Simulation summary

We ran rev-vdW-DF2 on the dissociation step *Ir(CH2CHCH2)2 → *Ir(CH2CHCH2) + *CH2CHCH2 on the (100) facet of Ir (remark: this method puts whole depositions too far uphill) and found that its energy of reaction with all species adsorbed separately is -0.25 eV.
When the etch step (*Si)SiCl3 + *Si-Cl → *Si-*Si + SiCl4(g), where the two that stay were already bonded before the step (SiCl4 leaving, with a neighbour's Cl; once the site has reacted with 2 Cl2; Ge in place of one of the site's Si neighbours) on Si(100)-(2×1), with one Cl on each dimer atom (1.18 nm² cell) is calculated with RPBE//r2SCAN+rVV10 (remark: not checked against measurements; includes the strain of a crowded layer; other bonds change too), the reaction energy to the adsorbed products, before desorption is -2.78 eV.
We ran RPBE//rev-vdW-DF2 on SiBr3N(CH3)2(ads) → N(CH3)2(ads) + SiBr3(ads) on Mo5Si3(110) with Si termination (remark: not checked against measurements) and found that its energy of reaction with all species adsorbed separately is -0.31 eV.
When the reaction Al(CH3CH(CH2)CH3)Cl* → AlCl* + CH3CH(CH2)CH3* on Al/Cu-terminated θ-CuAl2(101) is calculated with rev-vdW-DF2 (remark: this method puts whole depositions too far uphill), the energy of reaction with all species adsorbed separately is 0.10 eV.
We ran r2SCAN+rVV10//rev-vdW-DF2 on the reaction Hf(MeCp)N* → Hf(MeCp)* + N* on Hf/N-terminated HfN(100) (remark: this method puts whole depositions too far uphill) and found that its energy of reaction with all species adsorbed separately is 2.38 eV.
When the reaction Al(dmap)I* → Al(dmap)* + I* on Al/Cu-terminated η2-CuAl(001) (axes b < c < a) (dmap: 1-dimethylamino-2-propoxide) is calculated with optB88-vdW//rev-vdW-DF2 (remark: this method puts whole depositions too far uphill), the energy of reaction with all species adsorbed separately is 0.07 eV.
We ran r2SCAN+rVV10//rev-vdW-DF2 on HCHO(a) → CH2(a) + O(a) on the Mo(110) surface with a preadsorbed iodine density of 6.2 atoms/nm² (1.12 nm² surface supercell) (remark: not checked against measurements) and found that its energy of reaction with all species adsorbed separately is -1.84 eV.
We ran rev-vdW-DF2//r2SCAN+rVV10 on the reaction SiH2(NEt2)2 → SiH2(NEt2)* + NEt2* (dissociative adsorption) on bare β-Si3N4(0001) (1.50 nm² surface cell) (remark: not checked against measurements) and found that its reaction energy from infinitely separated reactants to the product, best site found is -4.46 eV.
When the reaction HCHO* → CH2* + O* on Ru(0001) precovered with 2.0 CH2CHCHCH2 per nm² (1.02 nm² cell) is calculated with rev-vdW-DF2 (remark: not checked against measurements), the energy of reaction with all species adsorbed separately is -0.91 eV.
We ran r2SCAN+rVV10//rev-vdW-DF2 on the elementary step Si3H8* → SiH3SiHSiH3* + H* on the Si termination of tetragonal MoSi2(112) at 6.5 nm⁻² Br precoverage (1.24 nm² surface supercell) (remark: not checked against measurements; the surface itself rearranges; the layer rearranges into a higher form than its reference, and a lower one may exist; the layer has a lower arrangement that the search missed) and found that its energy of reaction with all species adsorbed separately is -0.12 eV.
We ran optB88-vdW//rev-vdW-DF2 on the surface reaction CH3N_ads → CH3_ads + N_ads on single-crystal Pt(111) (remark: not checked against measurements) and found that its energy of reaction with all species adsorbed separately is 0.42 eV.
When the reaction N2O* → N2* + O* on Rh(111) precovered with 9.9 CO per nm² (1.01 nm² cell) is calculated with r2SCAN+rVV10//rev-vdW-DF2 (remark: not checked against measurements; the slab's lower magnetic state isn't used), the energy of reaction with all species adsorbed separately is -2.01 eV.
We ran HSE06-D3(BJ)//r2SCAN+rVV10 on the reaction O-Si(NCO)3* + NH3 → O-Si(NCO)2(NH2)* + HNCO (co-reactant's ligand exchange; following O-H* + Si(NCO)4 → O-Si(NCO)3* + HNCO; the grafted Si is bonded to one O of the surface) on hydroxylated α-cristobalite SiO2(101) (single silanols, 4.9 OH/nm²) (1.63 nm² surface cell) (remark: not checked against measurements; other bonds change too; the reference surface relaxed to a lower form) and found that its E(separated products) − E(separated reactants) is 0.34 eV, its reaction energy from isolated reactants to adsorbed products (before desorption) is -0.33 eV and its desorption energy of the gas-phase product is 0.67 eV.
When the reaction NH3* + Cl* → NH2* + HCl* on Al-terminated D023-ZrAl3(110) is calculated with optB88-vdW//rev-vdW-DF2 (remark: not checked against measurements), the energy of reaction with all species adsorbed separately is 0.96 eV.
When the reaction HCl(g) → Cl* + H* (dissociative adsorption; Cl goes to the Al adatom and H to the N rest atom) at an adatom and the nearest rest atom (bare Al and bare N) on clean AlN(000-1)-(2×2) with Al adatoms (surface cell area 1.00 nm²) is calculated with RPBE//r2SCAN+rVV10 (remark: not checked against measurements), the energy change on going from the separated reactants to the product is -3.81 eV.
We ran r2SCAN+rVV10 on the reaction Ga-O + H2S → Ga-SH + H-O of one molecule with one Ga-O bond in Ga2O3 (amorphous) (single reaction site chosen for low E_TS and low E_product, 1.79 Å bond, first shell of attacked Ga: 4 O, of leaving O: 2 Ga, θ(Ga–O–Ga) = 103°) (remark: this method missed its lab check on reaction energies; a learned potential made the glass; other bonds change too; the search is unsure in glasses with a metal; the molecule falls apart with next to no barrier; the attacked bond doesn't fully break) and found that its net reaction energy E_rxn (reference: molecule in vacuum and empty glass matrix, negative values favorable) is -1.11 eV.
When CH2CNH* → CH2CN* + H* on Al/Ru-terminated RuAl(110) is calculated with rev-vdW-DF2 (remark: not checked against measurements), the energy of reaction with all species adsorbed separately is -0.04 eV.
We ran r2SCAN+rVV10//rev-vdW-DF2 on the reaction Ni(cyclo[C(CHCH3)CHCHCHCH])* → Ni* + cyclo[C(CHCH3)CHCHCHCH]* on Al-terminated NiAl(100) (remark: this method puts whole depositions too far uphill) and found that its energy of reaction with all species adsorbed separately is 0.10 eV.
We ran RPBE//rev-vdW-DF2 on the reaction SiI2OCH3* → SiIOCH3* + I* on Si-terminated ZrSi2(021) (axes c < a < b) (remark: not checked against measurements) and found that its energy of reaction with all species adsorbed separately is -0.73 eV.
We ran rev-vdW-DF2//r2SCAN+rVV10 on the reaction Ga(CH3)2* → GaCH3* + CH3* (decomposition of an adsorbed fragment; the group's CH3 moves to a surface In atom that is bonded to its site, and its Ga atom bonds to a surface As atom that is two bonds from its site) at two bonded surface atoms (In-CH3 and As-Ga(CH3)2) on otherwise adsorbate-free InAs(110) surface (surface cell area 1.57 nm²) (remark: not checked against measurements) and found that its energy change of the reaction is 0.52 eV and its reaction energy to the product at the most stable site found is 0.20 eV.
When the reaction SiH2Cl2* → SiHCl2* + H* on Si-terminated IrSi(011) (axes b < a < c) precovered with 19.1 Ir per nm² (1.57 nm² cell) is calculated with RPBE//rev-vdW-DF2 (remark: not checked against measurements; the surface itself rearranges; it may split as it lands; an adsorbed state may be short-lived), the energy of reaction with all species adsorbed separately is -1.83 eV.
We ran ωB97M-V//r2SCAN+rVV10 with a CCSD(T) cluster correction on the reaction SiH2(g) → SiH2* (addition to dangling bonds; one Si atom bonds to the bare site) at a bare C atom on otherwise H-passivated C(111) diamond surface (neighbouring C site occupied by H, cell area 0.88 nm²) (remark: not checked against measurements; a structure isn't fully relaxed) and found that its energy change on going from the separated reactants to the product is -2.65 eV.
When the etch step (*Ge)SiH3 + H(g) → *Ge• + SiH4(g) (H• breaking the last Si-Ge back bond, from the Si side) on Ge(111) whose top-layer Ge atoms each carry one H (surface unit cell of 1.25 nm²) is calculated with r2SCAN+rVV10 (remark: not checked against measurements), the E_rxn, isolated reactants to isolated products is -1.19 eV, the reaction energy from the separated reactants to the adsorbed products, before desorption is -1.36 eV and the product desorption energy is 0.17 eV.
We ran optB88-vdW//rev-vdW-DF2 on the reaction AlH(EtCp)* → AlH* + (EtCp)* on Al-terminated Ni2Al3(10-11) (remark: this method puts whole depositions too far uphill) and found that its energy of reaction with all species adsorbed separately is -0.80 eV.